| formula | symmetry | method | calculated band gap E_g [eV] |
|---|---|---|---|
| CaY5In4 | P4/mmm, No. 123 | DFT-r2SCAN | 0.00 |
| C13H7F6N5 | C2/c, No. 15 | DFT-HSE06 | 4.12 |